DFT results

## In-Ga-Zn oxide (amorphous, 2:1:1 metal atomic ratio), O atom (bonded to 3 In and 1 Ga; 2.91 Å from the defect) at interstitial H (charge -1; as a hydroxyl; nearest metals Ga at 2.4 Å, Ga at 2.7 Å, In at 2.7 Å, Ga at 2.8 Å and Ga at 3.1 Å)
DFT (r2SCAN) results
remark: not checked against measurements; a learned potential made the glass; the structure isn't a minimum in HSE06; it may ionize in a larger cell; metals trap two of the electrons, and in HSE06 such forms are almost never as stable as charge +1; without the cell's charged background, about 0.2 eV higher per unit of positive charge; with the core hole its sign may differ
initial-state O 1s core-level binding energy shift relative to the O average in the defect-free film: 0.05 eV
initial-state O 1s core-level binding energy shift relative to the same atom in the defect-free structure: -0.39 eV

## In-Ga-Zn oxide (amorphous, 2:1:2 metal atomic ratio), O atom (bonded to 2 Ga and 1 Zn; to 1 In and 2 Ga without the defect; 3.17 Å from the defect) at an O vacancy holding two H (charge 0; as two H on metals; the missing O was bonded to 2 In and 2 Zn; nearest metals In at 2.2 Å, In at 2.2 Å, Zn at 2.6 Å, Zn at 3.1 Å and In at 3.7 Å)
DFT (r2SCAN) results
remark: not checked against measurements; a learned potential made the glass; with the core hole its sign may differ
initial-state O 1s core-level binding energy shift relative to the O average in the defect-free film: -0.54 eV
initial-state O 1s core-level binding energy shift relative to the same atom in the defect-free structure: -0.55 eV

## In-Ga-Zn oxide (amorphous, 5:1:6 metal atomic ratio), O atom (bonded to 3 In and 1 Zn; 3.02 Å from the defect) at an O vacancy holding two H (charge +2; as one H on metal and a hydroxyl; the missing O was bonded to 2 In and 1 Ga; nearest metals Ga at 1.7 Å, In at 2.1 Å, Zn at 3.2 Å, In at 3.3 Å and Zn at 3.4 Å)
DFT (r2SCAN) results
remark: not checked against measurements; a learned potential made the glass; without the cell's charged background, about 0.2 eV higher per unit of positive charge; with the core hole its sign may differ
initial-state O 1s core-level binding energy shift relative to the O average in the defect-free film: 0.28 eV
initial-state O 1s core-level binding energy shift relative to the same atom in the defect-free structure: 0.04 eV

## amorphous InGaZnO4 (a-InGaZnO4), O atom (bonded to 1 In and 2 Ga; 3.19 Å from the defect) at an O vacancy (charge +2; the missing O was bonded to 1 In, 2 Ga and 1 Zn; nearest metals Ga at 2.2 Å, Ga at 2.2 Å, In at 2.3 Å, Zn at 2.7 Å and In at 3.3 Å)
DFT (r2SCAN) results
remark: not checked against measurements; a learned potential made the glass; without the cell's charged background, about 0.2 eV higher per unit of positive charge; with the core hole its sign may differ
initial-state O 1s core-level binding energy shift relative to the O average in the defect-free film: 0.20 eV
initial-state O 1s core-level binding energy shift relative to the same atom in the defect-free structure: 0.08 eV

## a-In-Zn-O (cation ratio In:Zn = 5:1), O atom (neighbours Zn at 2.00 Å (which has 4 O), In at 2.11 Å (5 O), In at 2.19 Å (5 O), In at 2.40 Å (6 O); 3.39 Å from the defect) at an O vacancy holding one H (charge +1; as H on metal; the missing O was bonded to 4 In and 1 Zn; nearest metals Zn at 1.9 Å, In at 2.4 Å, In at 2.6 Å, In at 2.8 Å and In at 2.8 Å)
DFT (r2SCAN) results
remark: not checked against measurements; a learned potential made the glass; without the cell's charged background, about 0.2 eV higher per unit of positive charge; with the core hole its sign may differ
initial-state O 1s core-level binding energy shift relative to the O average in the defect-free film: 0.37 eV
initial-state O 1s core-level binding energy shift relative to the same atom in the defect-free structure: 0.48 eV

## amorphous In-Ga-Zn oxide (In:Ga:Zn = 1:1:2), O atom (bonded to 1 In, 1 Ga and 1 Zn; 3.10 Å from the defect) at an O vacancy (charge +2; the missing O was bonded to 1 Ga and 2 Zn; nearest metals Zn at 1.9 Å, Zn at 2.1 Å, Ga at 2.6 Å, Ga at 3.1 Å and Zn at 3.2 Å)
DFT (r2SCAN) results
remark: not checked against measurements; a learned potential made the glass; without the cell's charged background, about 0.2 eV higher per unit of positive charge; with the core hole its sign may differ
initial-state O 1s core-level binding energy shift relative to the O average in the defect-free film: -0.25 eV
initial-state O 1s core-level binding energy shift relative to the same atom in the defect-free structure: 0.23 eV

## amorphous In-Zn oxide (In:Zn = 1:5), O atom (bonded to 1 In and 3 Zn; 3.64 Å from the defect) at an O vacancy (charge +2; the missing O was bonded to 4 Zn; nearest metals Zn at 2.0 Å, Zn at 2.4 Å, Zn at 2.4 Å, Zn at 2.5 Å and Zn at 3.2 Å)
DFT (r2SCAN) results
remark: not checked against measurements; a learned potential made the glass; includes a lasting rearrangement of the glass; without the cell's charged background, about 0.2 eV higher per unit of positive charge; with the core hole its sign may differ
initial-state O 1s core-level binding energy shift relative to the O average in the defect-free film: 0.22 eV
initial-state O 1s core-level binding energy shift relative to the same atom in the defect-free structure: 0.21 eV

## In-Ga-Zn oxide (amorphous, 2:1:3 metal atomic ratio), O atom (bonded to 1 In, 1 Ga and 2 Zn; 2.93 Å from the defect) at an O vacancy holding two H (charge 0; as two H on metals; the missing O was bonded to 1 In, 1 Ga and 2 Zn; nearest metals Ga at 1.9 Å, Zn at 2.1 Å, Zn at 2.1 Å, In at 2.4 Å and Zn at 3.3 Å)
DFT (r2SCAN) results
remark: not checked against measurements; a learned potential made the glass; with the core hole its sign may differ
initial-state O 1s core-level binding energy shift relative to the O average in the defect-free film: 0.26 eV
initial-state O 1s core-level binding energy shift relative to the same atom in the defect-free structure: 0.05 eV

## amorphous In-Ga-Zn oxide (In:Ga:Zn = 1:4:1), O atom (bonded to 1 In and 2 Ga; 2.88 Å from the defect) at an O vacancy holding one H (charge +1; as H on metal; the missing O was bonded to 1 In and 2 Ga; nearest metals Ga at 1.9 Å, In at 2.5 Å, Ga at 2.9 Å, Ga at 2.9 Å and Ga at 3.3 Å)
DFT (r2SCAN) results
remark: not checked against measurements; a learned potential made the glass; without the cell's charged background, about 0.2 eV higher per unit of positive charge; with the core hole its sign may differ
initial-state O 1s core-level binding energy shift relative to the O average in the defect-free film: 0.08 eV
initial-state O 1s core-level binding energy shift relative to the same atom in the defect-free structure: -0.11 eV

## amorphous In-Zn oxide (In:Zn = 1:2), O atom (bonded to 2 In and 2 Zn; 3.45 Å from the defect) at interstitial H (charge -1; as H on metal; nearest metals Zn at 1.7 Å, Zn at 1.8 Å, In at 2.1 Å, Zn at 3.1 Å and Zn at 3.7 Å)
DFT (r2SCAN) results
remark: not checked against measurements; a learned potential made the glass; usually not the lowest form at this charge; without the cell's charged background, about 0.2 eV higher per unit of positive charge; with the core hole its sign may differ
initial-state O 1s core-level binding energy shift relative to the O average in the defect-free film: 0.60 eV
initial-state O 1s core-level binding energy shift relative to the same atom in the defect-free structure: -0.13 eV

## In-Ga-Zn oxide (amorphous, 1:3:6 metal atomic ratio), O atom (bonded to 2 Ga and 2 Zn; 2.66 Å from the defect) at an O vacancy holding one H (charge -1; as H on metal; the missing O was bonded to 1 In, 1 Ga and 2 Zn; nearest metals Ga at 1.9 Å, Zn at 2.0 Å, Zn at 2.3 Å, In at 2.9 Å and Zn at 3.5 Å)
DFT (r2SCAN) results
remark: not checked against measurements; a learned potential made the glass; it may ionize in a larger cell; metals trap two of the electrons, and in HSE06 such forms are almost never as stable as charge +1; without the cell's charged background, about 0.2 eV higher per unit of positive charge; with the core hole its sign may differ
initial-state O 1s core-level binding energy shift relative to the O average in the defect-free film: 0.68 eV
initial-state O 1s core-level binding energy shift relative to the same atom in the defect-free structure: 0.15 eV

## In-Ga-Zn oxide (amorphous, 3:1:2 metal atomic ratio), O atom (bonded to 1 In, 1 Ga and 1 Zn; 3.45 Å from the defect) at interstitial H (charge +1; as a hydroxyl; nearest metals Zn at 2.4 Å, In at 2.5 Å, In at 2.7 Å, Ga at 3.0 Å and In at 3.0 Å)
DFT (r2SCAN) results
remark: not checked against measurements; a learned potential made the glass; without the cell's charged background, about 0.2 eV higher per unit of positive charge; with the core hole its sign may differ
initial-state O 1s core-level binding energy shift relative to the O average in the defect-free film: 0.21 eV
initial-state O 1s core-level binding energy shift relative to the same atom in the defect-free structure: -0.01 eV